First-principles data

According to PBE0-D3(BJ)/SMD//B3LYP-D4, the aqueous reaction CH3COOH + Al(OH)2(OAl(OH)2(H2O))(H2O) → Al(OH)2(OC(O)(CH3))(H2O) + Al(OH)3(H2O) (undissociated molecules at 1 mol/L in pure water, no explicit solvent) (remark: checked against only a few measurements) has a G(products) − G(reactants) at 25 °C of 30.1 kJ/mol.

According to r2SCAN-D4/SMD//B3LYP-D4, the reaction H3PO4 + V(O)(OH)2(OV(O)(OH)2) → V(O)(OH)2(OP(O)(OH)2) + V(O)(OH)3 in aqueous solution (non-ionized species at 1 mol·L⁻¹ in pure water, solvent not modeled explicitly) (remark: checked against only a few measurements) has a G(products) − G(reactants) at 25 °C of 9.0 kJ/mol.

At the ωB97M-V/C-PCM//B3LYP-D4 level, the aqueous reaction CH3C(O)OOH + H16Si10 (SMILES [SiH2]1[SiH]2[SiH2][SiH]3[SiH2][SiH]1[SiH2][SiH]([SiH2]2)[SiH2]3) → CH3COOH + H16OSi10 (SMILES O[SiH]1[SiH]2[SiH2][SiH]3[SiH2][SiH]([SiH2]2)[SiH2][SiH]1[SiH2]3) (undissociated molecules at 1 mol/L in pure water, no explicit solvent) (remark: checked against only a few measurements) shows a G(products) − G(reactants) at 25 °C of -400.5 kJ/mol.

At the ωB97M-V/SMD//B3LYP-D4 level, the aq. reaction producing Si(OH)3(OOH) + SiH4 from H2O2 + Si(OH)3(SiH3) (non-ionized species at 1 mol·L⁻¹ in pure water, solvent not modeled explicitly) (remark: checked against only a few measurements) shows a G(products) − G(reactants) at 25 °C of -105.8 kJ/mol and a ΔE_elec of reaction of -100.7 kJ/mol.

According to ωB97M-V/SMD//B3LYP-D4, the aq. reaction producing SiBr(OH)(SiH3)2 + SiH3Br from Br2 + Si(OH)(SiH3)3 (non-ionized species at 1 mol·L⁻¹ in pure water, solvent not modeled explicitly) (remark: checked against only a few measurements) has a G(products) − G(reactants) at 25 °C of -294.9 kJ/mol and a ΔE_elec of reaction of -296.3 kJ/mol.

According to ωB97M-V/C-PCM//B3LYP-D4, the aq. reaction producing SiF(OH)(CH3)(SiH3) + SiH4 from Si(OH)(CH3)(SiH3)2 + HF (non-ionized species at 1 mol·L⁻¹ in pure water, solvent not modeled explicitly) (remark: checked against only a few measurements) has a G(products) − G(reactants) at 25 °C of -156.3 kJ/mol.

According to DLPNO-CCSD(T)/CBS//B3LYP-D4 plus ωB97M-V/SMD solvation, the aq. reaction producing CH3COOH + Si(OH)(SiH3)2(OSiH3) from CH3C(O)OOH + SiH(SiH3)2(OSiH3) (non-ionized species at 1 mol·L⁻¹ in pure water, solvent not modeled explicitly) (remark: checked against only a few measurements) has a G(products) − G(reactants) at 25 °C of -442.4 kJ/mol.

According to DLPNO-CCSD(T)/CBS//B3LYP-D4 plus ωB97M-V/SMD solvation, the aq. reaction producing Si(OH)(NH2)2(ONH2) + SiH3(NH2) from NH2OH + Si(OH)(NH2)2(NHSiH3) (non-ionized species at 1 mol·L⁻¹ in pure water, solvent not modeled explicitly) (remark: checked against only a few measurements) has a G(products) − G(reactants) at 25 °C of -25.5 kJ/mol.

According to r2SCAN-D4/SMD//B3LYP-D4, the aq. reaction producing NH3 + SiF(NH2)2(NHSiH3) from HF + Si(NH2)3(NHSiH3) (non-ionized species at 1 mol·L⁻¹ in pure water, solvent not modeled explicitly) (remark: checked against only a few measurements; the continuum hydrates HF too weakly) has a G(products) − G(reactants) at 25 °C of -98.1 kJ/mol.

According to r2SCAN-D4/SMD//B3LYP-D4, the aqueous reaction H3PO4 + SiH(OSiH3)3 → Si(OSiH3)3(OP(O)(OH)2) + H2 (undissociated molecules at 1 mol/L in pure water, no explicit solvent) (remark: checked against only a few measurements) has a G(products) − G(reactants) at 25 °C of -82.9 kJ/mol.

According to PBE0-D3(BJ)/SMD//B3LYP-D4, the aq. reaction producing SiH3(OH) + SiH4 from H2O + Si2H6 (non-ionized species at 1 mol·L⁻¹ in pure water, solvent not modeled explicitly) (remark: checked against only a few measurements) has a G(products) − G(reactants) at 25 °C of -62.8 kJ/mol.

According to ωB97M-V/SMD//B3LYP-D4, the aq. reaction producing H2O + Ga(OH)2(OSbH2)(H2O) from H2O2 + Ga(OH)2(SbH2)(H2O) (non-ionized species at 1 mol·L⁻¹ in pure water, solvent not modeled explicitly) (remark: checked against only a few measurements) has a G(products) − G(reactants) at 25 °C of -344.0 kJ/mol and a ΔE_elec of reaction of -354.5 kJ/mol.